First-principles data

DFT (r2SCAN) gives monoclinic lithium tantalate (C2/m, no. 12) an electron DOS effective mass of 3.6 m_0, an effective density of states for electrons at room temperature of 1.7e+20 cm^-3, an E$_{CB2}$ − E$_{CB1}$ of 0.62 eV, a hole effective mass m$_p$* of 9.0 m_0, an effective hole mass for density of states calculations of 9.3 m_0 and a valence band effective density of states N$_v$ at room temperature of 7.2e+20 cm^-3.